1. AlMe3 adsorbed on chlorinated monoclinic HfO2(-111), with 2.3 terminal Cl and 6.9 bridging Cl per nm², adsorbed without dissociation, 0.76/nm²: RPBE-D3//r2SCAN+rVV10 (remark: not checked against measurements) adsorption energy with respect to half a free trimethylaluminium dimer -0.13 eV
2. gaseous IrOCl2⁻, triplet, anion of: dichlorooxoiridium: ωB97X-D3(BJ) distance between Ir and O 1.716 Å, Ir–Cl distance (center to ligand) 2.308 Å, angle between two Ir–Cl bonds 151 deg, smallest Cl–Ir–O valence angle 104 deg, max. bond angle Cl-Ir-O 105 deg
3. isolated system of one neutral helium atom and one neutral iron atom, lowest state found, referenced to the free atoms: scalar-relativistic PBE0 (remark: not checked against measurements) E$_{int}$ at R = 2 Å 0.556 eV, E$_{int}$ at R = 2.2 Å 0.387 eV, E$_{int}$ at R = 2.4 Å 0.260 eV, E$_{int}$ at R = 2.6 Å 0.163 eV, E$_{int}$ at R = 2.8 Å 0.097 eV, E$_{int}$ at R = 3 Å 0.056 eV
4. gas-phase release of a singly charged fluorine cation from ScOF⁺ to form ScO: ωB97M-V//ωB97X-D3(BJ) (remark: not checked against measurements) energy change on dissociation at 0 K 14.25 eV
5. bare C54-TiSi2(001), C atom (in C2H6NSn; bonded to 3 H and N, and to Ti of the surface) of reacted Sn(NMe2)4 (split into C2H6NSn (on Si and Ti), 2 × C2H6N (on Ti) and C2H6N (on Si)), coverage 0.64 per nm²: r2SCAN ΔSCF on r2SCAN+rVV10 geometries (remark: its lab check passed, but had no case like this; the thin slab distorts; the surface is metastable, as it has a lower form; other products may be lower) C 1s BE (vs. E$_{F}$, one-point calibration to experiment) 285.80 eV
6. non-crystalline In–Ga–Zn oxide with [In]:[Ga]:[Zn] = 1:3:6, Zn atom (bonded to 5 O; to 4 O without the defect; 2.37 Å from the defect) at interstitial H (charge -1; as a hydroxyl; nearest metals Zn at 2.4 Å, Zn at 2.4 Å, In at 2.6 Å, Zn at 2.7 Å and Zn at 2.7 Å): DFT (r2SCAN) (remark: such values missed their lab check; a learned potential made the glass; metals trap two of the electrons, and in HSE06 such forms are almost never as stable as charge +1) C_Q (e²qQ/h) of ⁶⁷Zn -12.7 MHz, EFG tensor asymmetry 0.27
7. clean w-ZnO(10$\bar{1}$0), reaction Zn* + 2 HCl(g) + 2 CH3CN(g) → Zn vacancy holding 2 H + ZnCl2(CH3CN)2(g) at a top Zn atom (originally bonded to 3 O), surface area of 1.34 nm² per cell: RPBE//r2SCAN+rVV10 (remark: not checked against measurements) overall reaction energy, normalised to the number of atoms removed -2.17 eV
8. intermetallic Al$_{3}$Ni in Pnma, Al–vacancy pair on the Ni sublattice: RPBE + transition-state theory with r2SCAN vibrations (remark: the same calculation in r2SCAN missed its lab check on diffusion in compounds; a lower path may exist) lg D of the migrating defect in the [001] direction (c axis), D in cm² s⁻¹, 300 °C -22.9
9. beta-Si$_{3}$N$_{4}$, nitrogen-site vacancy (V$_\text{N}$), on N bonded to 3 Si at 1.73 Å on average, magnetization 1 μB per cell at charge +2 and 0 μB per cell at charge +1: HISS (remark: one charge is never the lowest (negative U)) configuration-coordinate difference ΔQ between the q = +2 and q = +1 equilibrium geometries 3.31 amu^½ Å, peak atomic displacement for the +2/+1 charge-state pair 0.47 Å
10. antipolar Pbca-ZrO$_{2}$ with 6.25% of the host cations replaced by germanium, Zr$_{30}$Ge$_{2}$O$_{64}$ SQS supercell, one configuration, matched to the polar phase's (111) plane at -3% biaxial strain, own lowest-energy orientation: r2SCAN+rVV10 (remark: not checked against measurements) shortest pseudocubic lattice parameter 4.975 Å, b$_{pc}$ (a$_{pc}$ ≤ b$_{pc}$ ≤ c$_{pc}$) 5.020 Å, max(a$_{pc}$, b$_{pc}$, c$_{pc}$) 5.199 Å
11. Cu$_{2}$O(100) with bridging OH at an areal density of 5.6/nm², standing in for copper's native oxide, tetrakis(ethylmethylamido)hafnium adsorbed, A = 1.43 nm² per cell: r2SCAN+rVV10 (remark: not checked against measurements) E$_{ads}$ of the molecule (negative = bound) -1.50 eV
12. gaseous Nb(NH2)2⁻, triplet, anion of: diamidoniobium: B2GP-PLYP-D3(BJ)//ωB97X-D3(BJ) (remark: the singlet is spin-contaminated, so the true gap is probably about twice this; spin-contaminated) ΔE$_{elec}$(singlet − triplet) 0.16 eV
13. NbN (niobium nitride) in P$\bar{6}$m2, molybdenum atom occupying a niobium lattice site (Mo$_\text{Nb}$): PBEsol on r2SCAN geometries (remark: not checked against measurements) Mo impurity formation energy, referenced to bulk Mo and bulk Nb 1.24 eV
14. Hf$_{0.75}$Zr$_{0.25}$O$_{2}$ (polar orthorhombic Pca2₁) doped with La on 12.5% of the cation sublattice and charge-balanced by vacancies on 3.12% of O sites, 0 GPa, Hf$_{21}$Zr$_{7}$La$_{4}$O$_{62}$ quasirandom supercell, single configuration, single domain, 1-axis on the long axis, 3-axis on the polarization vector as defined from cubic fluorite: DFT (LDA) (remark: not checked against measurements; uncertain, as one strain is very soft; functionals disagree widely) piezo coefficient d33 -0.1 pm/V
15. F-terminated Si(100)-(2×1), one F per dimer atom, etch step (*Ge)SiF3 + HF(g) → *GeH + SiF4(g) (HF breaking the last Si-Ge back bond; once the site has reacted with 2 F2; Ge in place of three of the site's Si neighbours), surface area of 1.18 nm² per cell: r2SCAN+rVV10 ZPVE correction to the adsorption energy before reaction 0.08 eV, difference in zero-point vibrational energy between the separated products and the separated reactants 0.01 eV
16. amorphous Ga-Zn oxide (Ga:Zn = 1:5), Zn atom (neighbours O at 1.88, 1.88 and 1.99 Å; nearest metal Zn at 2.76 Å; 2.18 Å from the defect) at an O vacancy (charge +1; the missing O was bonded to 1 Ga and 3 Zn; nearest metals Ga at 1.7 Å, Zn at 1.9 Å, Zn at 2.2 Å, Zn at 2.7 Å and Zn at 3.3 Å): DFT (r2SCAN) (remark: a learned potential made the glass; the structure isn't a minimum in HSE06; this form is never the stable one in HSE06) spin-up minus spin-down s-electron count in the atomic PAW sphere 0.003 electrons, p component of the local spin magnetization in the PAW sphere 0.009 electrons, d contribution to the atomic spin moment inside the PAW sphere 0.011 electrons
17. atomic F on F-precovered Rh(111) (13.9 F/nm²), in-plane cell area 1.01 nm²: rev-vdW-DF2 (remark: this method missed its lab check on clean surfaces) surface binding energy of the adsorbate, E$_{b}$ (negative if bound) -1.95 eV, ΔΔE_ads vs. clean surface (positive = weaker binding) 1.82 eV
18. N_O defect in a-In-Ga-O (In/Ga = 1/5), in place of an O atom that was bonded to Ga at 1.85 and 1.86 Å and In at 2.18 Å, Fermi level at the bottom of the conduction band, with 1/2 N$_{2}$ and 1/2 O$_{2}$ as references: HISS (remark: a learned potential made the glass; not checked against measurements, and a related check on crystals missed; a single hole may be bound too weakly; one site in one model) charged-state formation energy (q = 0) 4.56 eV
19. AbbA BcA-stacked parallel ZrSe$_{2}$-on-GaSe heterobilayer, atomic planes listed from the bottom, A/B/C for anions, layers strained to share one in-plane unit cell: rev-vdW-DF2 with spin-orbit coupling (remark: not checked against measurements) theoretical E$_{g}$ 0.27 eV
20. rhombohedral LaAlO3 in R-3c, N on O's site next to a vacancy of La, charge +2, C1 symmetry, local vibrational mode: the 2nd highest of 3 found about its light atoms, an asymmetric O-N-O stretch: RPBE at r2SCAN's lattice (remark: its lab check passed, but had no case like this; the structure may be metastable in r2SCAN; further local modes may be missing) harmonic vibrational wavenumber 1030 1/cm
21. F-adsorbed Al(110) (θ = 6.7 F/nm², initially adsorbate-free surface), surface area of 0.90 nm² per cell: r2SCAN+rVV10 (remark: a rebuilt layer, which a real surface needn't reach; from a provisional projection) mean F-Al ICOHP for added F bonded to 2 Al -4.68 eV, mean fluorine–aluminum bond order (ICOBI) for added fluorine bound to 2 Al 0.36
22. CH$_{3}$O(a) → CH$_{3}$(a) + O(a) on the Ru(10$\bar{1}$1) facet: r2SCAN+rVV10//rev-vdW-DF2 (remark: the same calculation in rev-vdW-DF2 missed its lab check) activation energy (E$_{a}$) relative to the adsorbed reactant state 1.39 eV
23. clean NiSi(010) slab (Miller indices referred to the Pnma cell with b shortest), surface Si atom (bonded to 4 Ni and Si, and to F of the adsorbate; 0.1 Å above the adsorbate-free surface's top heavy atom) beside adsorbed atomic F, at a coverage of 0.89/nm²: PBEsol ΔSCF on r2SCAN+rVV10 geometries (remark: its lab check passed, but had no case like this; the thin slab distorts; the surface is metastable, as it has a lower form) Si 2p3/2 BE (vs. E$_{F}$, one-point calibration to experiment) 100.20 eV, Si 2p3/2 core-level shift with respect to the substrate line 0.43 eV
24. intermetallic Zr$_{2}$Cd in I4/mmm: RPBE + Boltzmann transport with electron-phonon scattering (remark: the same calculation in r2SCAN missed its lab check) electrical resistivity due to phonon scattering at 295 K, current along a 36.6 μΩ cm, electron-phonon resistivity at 295 K along [001] 41.4 μΩ cm, electron-phonon resistivity ρ$_{e}$-ph at 295 K (inverse of the orientationally averaged conductivity) 38.1 μΩ cm, λ$_{mfp}$ at 295 K, from ρλ/ρ$_{e}$-ph 3.67 nm
25. gas-phase reaction GaH2(SH) → GaH + H2S: r2SCAN-D4//PBE0-D3(BJ) (remark: not checked against measurements) one-step enthalpic barrier at 298 K 213.3 kJ mol⁻¹
26. Si dangling bond back-bonded to three N atoms near the interface of Si$_{3}$N$_{4}$ on the polar faces of Al$_{0.25}$Ga$_{0.75}$N, amorphous Si$_{3}$N$_{4}$ on Al$_{0.25}$Ga$_{0.75}$N(000$\bar{1}$) (N face), interface no. 2, 1.0 Å from the interface into the Si$_{3}$N$_{4}$: hybrid DFT (HSE06) (remark: one site in one model; shallow levels aren't counted) thermodynamically stable charge state for E$_{F}$ at the Al$_{0.25}$Ga$_{0.75}$N valence band maximum 1 e, stable charge state at the CBM of Al$_{0.25}$Ga$_{0.75}$N -1 e
27. Mg at the Σ5 (310)[001] symmetric tilt grain boundary in fcc Cu, 1.24 solute atoms per nm²: DFT (PBEsol) (remark: the same calculation in r2SCAN missed its lab check) ΔE$_{seg}$ of the lowest-energy segregation site vs. the most stable bulk Cu site (negative = favourable) -0.96 eV
28. amorphous form of InGaZnO$_{4}$, O atom (neighbours Zn at 2.02 Å (which has 4 O), In at 2.20 Å (6 O), In at 2.23 Å (5 O), In at 2.31 Å (6 O); 2.59 Å from the defect) at an O vacancy holding one H (charge -1; as H on metal; the missing O was bonded to 2 In and 2 Zn; nearest metals In at 2.0 Å, Zn at 2.0 Å, In at 2.5 Å, Zn at 2.8 Å and Ga at 3.6 Å): HSE06 on r2SCAN geometries (remark: such values missed their lab check; a learned potential made the glass; it may ionize in a larger cell; metals trap two of the electrons, and in HSE06 such forms are almost never as stable as charge +1) ¹⁷O QCC (C_Q) 1.78 MHz, EFG tensor asymmetry 0.61
29. gaseous La(CF3)2, name: bis(trifluoromethyl)lanthanum: ωB97M-V//ωB97X-D3(BJ) proportion of La 6s character in the extra electron's orbital at the rearranged anion geometry 43 %, proportion of La 5d character in the extra electron's orbital at the rearranged anion geometry 40 %, share of the molecular orbital holding the rearranged anion's excess electron that falls outside the free atoms' occupied shells 16 %, RMS orbital radius r$_{rms}$ of the additional electron in the rearranged negative ion 2.4 Å
30. the gas-phase dissociative electron attachment e⁻ + SiF3(NHtBu) → SiF3⁻ + NHtBu: B2GP-PLYP-D3(BJ)//ωB97X-D3(BJ) (remark: not checked against measurements) minimum energy thermochemically required for the reaction at 0 K 2.54 eV
31. amorphous In-Ga-Zn oxide (In:Ga:Zn = 2:1:2), O atom (neighbours Ga at 1.91 Å (which has 5 O), Zn at 1.92 Å (4 O), In at 2.06 Å (5 O); 2.33 Å from the defect) at interstitial H (charge 0; as H on metal; nearest metals Zn at 1.7 Å, Zn at 1.8 Å, In at 2.9 Å, In at 3.3 Å and In at 3.5 Å): LAK on r2SCAN geometries (remark: a learned potential made the glass; the structure isn't a minimum in HSE06; this form is never the stable one in HSE06) ¹⁷O Fermi contact term -53.4 MHz, principal ¹⁷O HFCC (smallest in magnitude) -32.4 MHz, principal value of A(¹⁷O) with the second-largest magnitude -32.9 MHz, principal ¹⁷O HFCC (largest in magnitude) -94.9 MHz
32. germanium (space group Fd-3m) substitutionally doped with thallium to 3.4×10²⁰ atoms/cm³ (0.781 atomic percent), non-SOC calculation, ordered array of neutral impurities, host at its undoped r2SCAN lattice constants, conduction band edge defined at L: DFT (r2SCAN) (remark: not checked against measurements) ratio of doped to pristine band group velocity at the Fermi level, with supercell folding corrected for 0.96, spectral weight retained by the unfolded band at E$_{F}$ 84 %, fraction of the band's weight on thallium at the Fermi surface 4.0 %, projected weight of the undoped band on the atom to be replaced, at the Fermi surface 0.8 %